- Cs3FH2 (space group Immm, no. 71), under biaxial strain of +0.75% in the (001) plane: DD-RSH-CAM+SOC theoretical minimum direct energy gap 5.493 eV
- Ni2GeO4 (space group Fd-3m), at 8 GPa: HSE06 maximum local spin moment 1.731 μ_B [experiment: Ni2GeO4 (spinel, Fd-3m) at ambient pressure: ordered moment 2.2 μB (for Ni, neutron diffraction)]